Computed values

At the r²SCAN level, HoTiO$_{3}$Cl (C2/m) shows a modulus of rigidity (G) of 45 GPa and a Young's modulus of 117 GPa.

At the the study of a defect in DD-RSH-CAM (with r²SCAN's lattice and size correction) level, a Ba antisite on the Sr site in BST 50/50 (BaSrTi$_{2}$O$_{6}$) (I4mm) shows a depth of the defect donor level below the conduction band edge (DD-RSH-CAM functional) of 3.49 eV and a DD-RSH-CAM depth of the defect's deepest level from the nearer band edge of 0.87 eV.

According to HSE, Y16Mo15O48Te (P-1) has a calculated electronic band gap of 1.32 eV.

At the r²SCAN+rVV10 level, the (0001) surface plane of YSiI (P$\bar{3}$m1) shows a work function of 4.20 eV.

At the r²SCAN+rVV10 level, LaMnSb3 (Pbcm) shows a crystallographic density D$_{x}$ of 7.14 g cm⁻³, an E$_{hull}$ (compound itself excluded from the hull) of 11 meV per atom, an E$_{coh}$ per atom of 3.93 eV atom⁻¹ and a total density of states (TDOS) at E$_{F}$ of 0.33 per eV per atom.

According to HSE, Ag$_{4}$Hg$_{3}$Sn$_{2}$Se$_{9}$ (P1) has a N$_{v}$*K* for holes (HSE06) of 1.0, a m$_{h}$* in the lightest direction (HSE06) of 0.42 m_0, a HSE06 hole effective mass along the heaviest direction of 2.62 m_0, a smallest HSE06 direct gap between the top two valence bands near the band edge of 0.08 eV, an assured N$_{v}$*K* for holes (HSE06) of 1.0 and an assured m*$_{DOS}$,h (HSE06) of 0.87 m_0.

According to r²SCAN, the (01-18) surface of Y4BSe3 (R-3m) has a work function of 3.01 eV.

According to r²SCAN, Er$_{2}$Rh$_{12}$Ge$_{7}$ (P$\bar{6}$) has a bulk modulus B$_{0}$ of 187 GPa.

According to r²SCAN, Ta$_{15}$Al (Pm$\bar{3}$m) has a net spin moment of 0.00 μ_B/atom.

At the the study of a defect (r²SCAN, against HSE06's band edges) level, Ag on Sr's site in K2SrTh2Mo6O24 (P-1) shows a ΔE$_{f}$ of the defect at midgap under optimal growth conditions for its formation of 0.66 eV.

According to r²SCAN+D4, NbSe$_{5}$ (Cmcm) has a V/N of 25.2 Å³/atom.

At the r²SCAN+U level, NiSb$_{2}$O$_{4}$ (P4$_{2}$/mbc) shows a net spin moment of 0.00 μ_B/atom.

At the HSE level, Rb$_{2}$Pt$_{3}$S$_{4}$ (Fmmm) shows a calculated electronic band gap of 2.48 eV.

At the HSE06 with spin-orbit coupling where it matters, averaged at 300 K, over all directions level, Tl$_{2}$Cu$_{2}$Hf$_{3}$Se$_{8}$ (C2/m) shows an average hole effective mass (HSE06) of 0.46 m_0.

According to r²SCAN, Pt3Te2 (Cmcm) has a V/N of 20.3 Å³/atom.

At the r²SCAN+rVV10, with faces that a learned potential relaxed and DFT didn't level, Sb$_{3}$Te$_{2}$Se$_{2}$ (C2/m) shows an energy of formation of a 5 nm nanocrystal based on surface slabs optimised with an ML potential instead of DFT of -0.050 eV atom⁻¹.

According to r²SCAN, the (001) surface of Sr4GeN4 (P21/c) has an ionization energy of 1.92 eV.

At the r²SCAN level, Tc$_{2}$FeCo (F$\bar{4}$3m) shows a maximum local magnetic moment of 3.25 μ_B, a saturation magnetic polarisation J$_{s}$ of 1.40 T, an absolute DOS spin polarization at E$_{F}$ of 22 % and a ferromagnetic stabilization energy relative to the lowest competing magnetic order of 19 meV per magnetic atom.

According to G0W0 from r²SCAN, KZnAs (P6$_{3}$/mmc) (start: r²SCAN) has a smallest direct energy gap from single-shot GW with r²SCAN orbitals and eigenvalues of 1.35 eV and a smallest vertical gap minus band gap by single-shot GW on r2SCAN orbitals of 0.00 eV.

According to r²SCAN, the (21$\bar{3}$0) surface plane of copper thiocyanate (CuSCN) (P6$_{3}$mc) has a surface energy σ of 0.13 J/m^2.

At the r²SCAN level, Bi$_{3}$Cu$_{4}$InW$_{8}$O$_{32}$ (P$\bar{1}$) shows a modulus of rigidity (G) of 46 GPa and a Young's modulus of 119 GPa.

At the r²SCAN level, the (010) surface of ScNi3Zn9 (C2/m) (no spin) shows a surface energy σ of 1.51 J/m^2.

According to HSE, MnCr2O8 (C2/m) has a calculated electronic band gap of 2.64 eV.

According to r²SCAN+rVV10, the (01$\bar{1}$8) surface plane of Sc$_{3}$S$_{2}$ (R$\bar{3}$m) has a work function of 2.96 eV.